Calculated properties

monoclinic CsPdBr3 [C2/m]
functional: PET-OMat-S (machine-learned potential)
remark: without LO-TO splitting
highest phonon wavenumber at q = 0 (without LO–TO splitting): 250 cm⁻¹